formula & symmetry & system & method & remark & change in formation energy at a hydrostatic volume change of -1.5% (charge +1, Fermi level at the valence band top) [meV] & change in formation energy at a hydrostatic volume change of +1.5% (charge +1, Fermi level at the valence band top) [meV] & change in formation energy at -2% biaxial strain in the (001) plane (charge +1, Fermi level at the valence band top) [meV] & change in formation energy at -1% strain under uniaxial stress along [100] (charge +1, Fermi level at the valence band top) [meV] & change in formation energy at +1% strain under uniaxial stress along [100] (charge +1, Fermi level at the valence band top) [meV] \\
\hline
InGaZnO4 (IGZO) & #10 & Zn-on-In antisite (Zn_In), with its cations ordered, in its lowest form at each charge & HSE & the supercell may bias an open shell's anisotropy; not checked against measurements & -36 & 22 & -217 & -45 & 38 \\